DFT results

Calculations on TlCdInI2Br4 in C2 with HSE06 yield a heat of formation of -0.9 eV atom⁻¹.

Calculations on Cu2HgPbS4 in I-42m with r2SCAN yield a heat of formation of -0.3 eV atom⁻¹.

Calculations on MoCoAl2 in P4/mmm, tetragonal with HSE06 (remark: not the ground state; doubtful) yield a heat of formation of 0.0 eV atom⁻¹.

Calculations on Ta2V2CN in Imm2, orthorhombic with PBEsol yield a heat of formation of -0.6 eV atom⁻¹.

Calculations on Al6SbAs5 in Cm with HSE06 yield a heat of formation of -0.3 eV atom⁻¹.

Calculations on Ba2As in I4/mmm, tetragonal with r2SCAN yield a heat of formation of -1.1 eV atom⁻¹.

With HSE06, we obtain for CuAuSn in R-3m, rhombohedral a heat of formation of 0.0 eV atom⁻¹.

Calculations on Pt2CoAl in P4/mmm, tetragonal with r2SCAN+rVV10 yield a heat of formation of -0.6 eV atom⁻¹.

With PBEsol, we obtain for ScCuSe2 in C2/m, monoclinic a heat of formation of -1.1 eV atom⁻¹.

With PBEsol, we obtain for Nb4WCN4 in P-6m2, hexagonal a heat of formation of -1.0 eV atom⁻¹.

Calculations on CaMg5Se6 in Cm, monoclinic with MACE-MPA-0 (machine-learned potential) yield a heat of formation of -1.3 eV atom⁻¹.

With PBEsol, we obtain for Pd6In3Ti2Ga in Cmmm, orthorhombic a heat of formation of -0.6 eV atom⁻¹.

Calculations on BaHfS3 in Cmmm, orthorhombic with HSE06 yield a heat of formation of -2.0 eV atom⁻¹.

With PBEsol, we obtain for LuInOSe2 in P4/nmm a heat of formation of -1.7 eV atom⁻¹.

With PBEsol, we obtain for AlSiP in P3m1, trigonal a heat of formation of -0.3 eV atom⁻¹.

With vdW-DF-cx, we obtain for La4IrZn3 in P4/mmm, tetragonal (remark: doubtful: it includes the strain energy of another functional's geometry) a heat of formation of -0.4 eV atom⁻¹.